{"formula": "pristine Si(100) in the p(2×2) buckled-dimer reconstruction after an uptake of 10.2 Br atoms nm⁻²", "case": "recoil ejection of Br from the surface, kick along the outward normal to the Br atom, which has 1 Br-Si bond to the surface and is outermost, 1.18 nm² cell at 0 K", "xc": "DFT (r2SCAN)", "remark": "on a coarse k-mesh that may miss the band edges", "calculated band gap Eg of the slab prior to recoil [eV]": 1.74}